First-principles data

amorphous Al2SiO5, one Kr atom, at one cell's bottleneck, in a ring of 5 Al, 1 Si and 6 O atoms, centred 1.09 Å from the nearest atom of the undisturbed glass, closest contact Kr to Al 2.42 Å; r²SCAN on r²SCAN+rVV10 geometries (remark: not checked against measurements; a learned potential made the glass; bonds of the glass change; counted from a lower form of the glass); migration barrier from the lowest-energy site to the highest saddle point on the most favorable path through the glass 4.11 eV
a-GeSe$_{2}$, one Kr atom, closest guest–host pair Kr···Se at 3.14 Å, in one cell's bottleneck centred 2.23 Å from the nearest atom of the glass without the guest; rev-vdW-DF2 on r²SCAN+rVV10 geometries (remark: not checked against measurements; a learned potential made the glass; counted from a lower form of the glass); migration barrier from the lowest-energy site to the highest saddle point on the most favorable path through the glass 1.22 eV
a-Nb$_{2}$O$_{5}$, one H2O molecule, closest guest–host pair H···O at 1.69 Å, in one cell's bottleneck centred 1.68 Å from the nearest atom of the glass without the guest; PBE0-D3(BJ) on r²SCAN+rVV10 geometries (remark: not checked against measurements; a learned potential made the glass; bonds of the glass change; for the intact gas, which may also react with the glass; what the saddle joins is unconfirmed; the barrier is only a lower bound for its path; one of the path's saddles is unconfirmed, so the barrier may be too low; a lower path may be missing; counted from a lower form of the glass); migration barrier from the lowest-energy site to the highest saddle point on the most favorable path through the glass 1.78 eV
a-LaAlO$_{3}$, one He atom; rev-vdW-DF2 on r²SCAN+rVV10 geometries (remark: not checked against measurements; a learned potential made the glass; in some cells the top is approximate, as no saddle converged, or a lower site may be missing); median migration energy E$_{m}$ of 5 model cells (deepest site to the peak of the lowest-barrier path across the glass) 0.95 eV
a-HfAl$_{2}$O$_{5}$, one N2 molecule; rev-vdW-DF2 on r²SCAN+rVV10 geometries (remark: not checked against measurements; a learned potential made the glass; for the intact gas, which may also react with the glass; in some cells counted from a lower form of the glass, or the gas is partly an ion, which semilocal DFT favours, or one of the path's saddles is unconfirmed, so the barrier may be too low, or a lower path may be missing, or the gas reacts beyond the saddle); median migration energy E$_{m}$ of 5 model cells (deepest site to the peak of the lowest-barrier path across the glass) 3.68 eV